DFT results

In-Zn-O in the amorphous phase (In:Zn at. ratio 1:2), Zn atom (bonded to 5 O; 3.22 Å from the defect) at interstitial H (charge -1; as H on metal; nearest metals Zn at 1.9 Å, In at 1.9 Å, Zn at 1.9 Å, Zn at 3.2 Å and Zn at 3.2 Å); LAK on r²SCAN geometries (remark: such values missed their lab check; a learned potential made the glass; usually not the lowest form at this charge; includes a lasting rearrangement of the glass); ⁶⁷Zn quadrupolar coupling constant C_Q 17.5 MHz
amorphous In-Zn oxide (In:Zn = 1:5), Zn atom (bonded to 4 O; 2.88 Å from the defect) at an O vacancy (charge +2; the missing O was bonded to 4 Zn; nearest metals Zn at 1.9 Å, Zn at 2.0 Å, Zn at 2.1 Å, Zn at 2.9 Å and Zn at 3.3 Å); HSE06 on r²SCAN geometries (remark: such values missed their lab check; a learned potential made the glass); ⁶⁷Zn quadrupolar coupling constant C_Q 17.1 MHz